According to r²SCAN on HSE06 geometries, the complex formed by an Y atom occupying a Hf lattice site and a Zr atom occupying a Hf lattice site in orthorhombic HfO2 (space group No. 29) (charge 0, spin 1/2, about C1 symmetry, nucleus: O with 3 Hf at 2.05 to 2.15 Å, 2.7 Å from the atom with the most spin) (remark: the electron may be partly the host's own) has a quadrupole coupling eQVzz/h of ¹⁷O of 0.89 MHz and a net spin on the atom (in its Voronoi cell) of 0.054 electrons.
At the r²SCAN on HSE06 geometries level, Ge on Y's site next to interstitial O in cubic Y2O3 (space group Ia-3) (charge 0, spin 1/2, on the Y site with 6 O at a mean 2.28 Å, about C1 symmetry, nucleus: O with 1 Ge at 1.81 Å and 3 Y at 2.33 to 2.44 Å, 4.92 Å from the atom with the most spin) (remark: this charge is never the stable one) shows a quadrupole coupling eQVzz/h of ¹⁷O of -4.67 MHz and a net spin on the atom (in its Voronoi cell) of 0.018 electrons.
According to r²SCAN on HSE06 geometries, the complex formed by a Mg atom occupying a Zr lattice site and a Nb atom occupying a Zr lattice site in monoclinic ZrO2 (space group No. 14) (charge -2, spin 1/2, about C1 symmetry, nucleus: O with 1 Zr at 1.98 Å, 1 Nb at 1.99 Å and 1 Mg at 2.16 Å, 1.99 Å from the atom with the most spin) (remark: the sign means little, as η is near 1) has a quadrupole coupling eQVzz/h of ¹⁷O of -1.53 MHz.
According to r²SCAN on HSE06 geometries, the complex formed by an Al vacancy and an interstitial H atom in θ-Al2O3 (space group No. 12) (charge +1, spin 3/2, on the Al site with 4 O at a mean 1.77 Å, about Cs symmetry, nucleus: O with 3 Al at 1.80 to 1.94 Å, 3.0 Å from the atom with the most spin, mean of 2 alike) has a quadrupole coupling eQVzz/h of ¹⁷O of -5.76 MHz and a net spin on the atom (in its Voronoi cell) of 0.445 electrons.
According to r²SCAN on HSE06 geometries, the complex formed by a F atom occupying an O lattice site and a Ta atom occupying a Hf lattice site in ZrHfO4 (space group No. 7) (polar orthorhombic phase, Hf and Zr in alternate (001) planes, charge -1, spin 1/2, on the O site with 2 Hf and 2 Zr at a mean 2.19 Å, about C1 symmetry, nucleus: O with 2 Zr at 2.04 to 2.21 Å and 1 Hf at 2.11 Å, 3.56 Å from the atom with the most spin) (remark: this charge is never the stable one) has a quadrupole coupling eQVzz/h of ¹⁷O of 1.26 MHz and a net spin on the atom (in its Voronoi cell) of 0.036 electrons.
According to r²SCAN on HSE06 geometries, the complex formed by a La atom occupying a Zr lattice site and an Y atom occupying a Zr lattice site in tetragonal ZrSiO4 (space group No. 141) (charge 0, spin 1, about C1 symmetry, nucleus: O with 1 Si at 1.62 Å, 1 Zr at 2.17 Å and 1 Y at 2.62 Å, 6.99 Å from the atom with the most spin) (remark: the defect's images may have set the spin's place) has a quadrupole coupling eQVzz/h of ¹⁷O of -6.15 MHz and a net spin on the atom (in its Voronoi cell) of 0.383 electrons.